Calculated properties

Mg5TeSe3S (P2_1) by DFT (r2SCAN) -> calculated least direct gap 3.34 eV